Computed values

Calculations on the reaction Mo(C6H6)2 → Mo(C6H6)* + C6H6 on SiOCH, modeled as methylated amorphous SiO2 with 2.8 Si-CH3 and 1.4 OH per nm² (cell footprint 1.45 nm²) with ωB97M-V//r2SCAN+rVV10 (remark: not checked against measurements; a structure isn't fully relaxed; one patch of a glass that a learned potential made; the slab may have a lower form) yield a reaction energy from the separated reactants to the separated products of 2.00 eV. With r2SCAN+rVV10//rev-vdW-DF2, we obtain for *CH3NCH2CH2N → *CH2NCH2CH2N + *H on the Al/Ni-terminated NiAl(110) facet (remark: not checked against measurements) a ΔE of reaction with adsorbates at infinite separation of 0.18 eV.